| Crystal | Symmetry | System | Theory | Result |
|---|---|---|---|---|
| hexagonal Ba$_{3}$CdN | #194 | element: F | DFT-r2SCAN | average binding energy E$_{b}$ of F in the voids of the host lattice 5.63 eV per atom; volume increase of the F-filled structure relative to the unfilled host 5.4 %; fluorine uptake in atoms per formula unit 2; energy above the convex hull of competing phases when fully loaded with fluorine 140 meV/atom |
| tetragonal CaLaBi | #139 | element: F | DFT-r2SCAN | average binding energy E$_{b}$ of F in the voids of the host lattice 5.98 eV per atom; volume increase of the F-filled structure relative to the unfilled host 6.4 %; energy above the convex hull of competing phases when fully loaded with fluorine 89 meV/atom; mean fluorine binding energy in the F-filled host 5.98 eV; unsigned volume change on fluorine uptake, per atom taken up 6.5 Å^3 |